First-principles data

Within r²SCAN+rVV10, a Vac(Mg)× center in rhombohedral MgCd4S5 in #160 (Mg-rich chemical potentials) is found to have a formation energy of 6.18 eV. Within r²SCAN with HSE06 band edges, Hf on K's site in K2HfH6 in P-62m is found to have a unpaired electrons (charge +3) of 0.00, a unpaired electrons (charge +2) of 1, a unpaired electrons (charge +1) of 2 and a unpaired electrons (charge -1) of 2. The (10-10) surface of trigonal HgSnSe in #156 (top layer Se, then Sn) was studied in r²SCAN+rVV10, where its work function equals 5.06 eV. A P(S) center in molybdenite (MoS2) in #194 was studied in r²SCAN+rVV10 with HSE06 band edges, where its transition level above valence band (0/-1) equals 0.09 eV. The (001) surface of Y2MgZn4 in C2/m (ending in Mg over Y and, on the other side, ending in Y over Zn) was studied in r2SCAN, where its mean surface energy equals 1.06 J/m² and its mean tensile surface stress averaged over directions equals 0.9 N/m. Within DD-RSH-CAM, a Vac(O) center in trigonal BiSnSbO6 in #149 (remark: further charges may be stable) is found to have a transition level above valence band (+2/0) of 2.29 eV, a transition level below conduction band (+2/0) of 1.92 eV, a transition level above valence band (0/-2) of 3.62 eV and a transition level below conduction band (0/-2) of 0.59 eV. A Zr(Y) center in orthorhombic Y2W3O12 (Δμ at the growth limit of lowest defect ΔH_f) was studied in r²SCAN with HSE06 band edges, where its formation energy with Fermi level in mid gap equals -0.13 eV. The (100) surface of tetragonal BaIrZnGa2 in #123 (top layer IrZnGa, then BaGa) was studied in r2SCAN, where its work function equals 4.57 eV.